formula & space group & system & functional & result \\
\hline
orthorhombic Ag3Au2(001) surface & Immm, orthorhombic & slab thickness = 14.3 Å & v2-sregTM & DOS within ~0.2 eV of EF 0.274 states/eV per atom \\
tetragonal AlRh5(101) surface & P4/mmm, tetragonal & slab thickness = 10.6 Å & HSE06 & DOS within ~0.2 eV of EF 0.765 states/eV per atom \\
monoclinic SnTe5(100) surface & P2/m, monoclinic & slab thickness = 21.9 Å & r²SCAN+D3(BJ)-ATM & DOS within ~0.2 eV of EF 0.583 states/eV per atom \\
Zn2AgPt2 & - & slab cut parallel to the (100) plane, ~7 Å thick, indexed on the ordered crystal's axes & MVS & DOS within ~0.2 eV of EF 0.288 states/eV per atom \\
hexagonal Ru3Sc3Ge2Si & P-62m, hexagonal & - & r²SCAN+SOC & DOS within ~0.2 eV of EF 0.246 states/eV per atom \\
tetragonal Ti2Sc2Ge2N & I4/mmm, tetragonal & - & GGA-PBEsol & DOS within ~0.2 eV of EF 0.749 states/eV per atom; arithmetic mean of the Voigt and Reuss shear moduli 69.52 GPa; VRH Young's modulus 176.6 GPa; C11 257.7 GPa; C12 89.62 GPa; C13 53.58 GPa \\
tetragonal Sn2Ti2Sc2O(100) surface & I4/mmm, tetragonal & slab thickness = 8.2 Å & GGA-PBEsol & DOS within ~0.2 eV of EF 1.192 states/eV per atom \\
monoclinic Bi4ScMg2Ba2(001) surface & C2/m, monoclinic & slab thickness = 14.4 Å & r²SCAN & DOS within ~0.2 eV of EF 0.160 states/eV per atom \\
monoclinic Sn2GaIn6(001) surface & C2/m, monoclinic & slab thickness = 10.1 Å & LDA & DOS within ~0.2 eV of EF 0.357 states/eV per atom \\
Ni5Pt2Fe2 & - & slab cut parallel to the (100) plane, around 12 Å in thickness, indices relative to the ordered structure's axes, outermost Ni exchanged for Mn & r²SCAN & DOS within ~0.2 eV of EF 0.704 states/eV per atom; spin polarization ratio near the Fermi energy -53.35 %; maximum local spin moment 3.707 Bohr magnetons \\
TaTe2 & R3m & - & HSE06+D3(BJ) & DOS within ~0.2 eV of EF 0.729 states/eV per atom; average Fermi velocity 3.223 10⁵ m/s \\
tetragonal NiRu4Hf5(110) surface & P4/mmm, tetragonal & slab thickness = 9.0 Å & HSE06 & DOS within ~0.2 eV of EF 0.526 states/eV per atom \\
rhombohedral Np2NSb(11-20) surface & R-3m, rhombohedral & slab thickness = 8.3 Å & GGA-PBEsol & DOS within ~0.2 eV of EF 2.818 states/eV per atom; spin polarization ratio near the Fermi energy 80.96 % \\
cubic AlCoIrHf(110) surface & F-43m, cubic & slab thickness = 6.5 Å & LDA & DOS within ~0.2 eV of EF 0.659 states/eV per atom; maximum local spin moment 0.000 Bohr magnetons \\
cubic ZnRh(110) surface & Pm-3m, cubic & slab thickness = 6.3 Å & HSE06 & DOS within ~0.2 eV of EF 0.466 states/eV per atom \\
lanthanum monoxide & - & slab cut parallel to the (110) plane, ca. 10 Å thick & GGA-PBEsol & DOS within ~0.2 eV of EF 0.753 states/eV per atom \\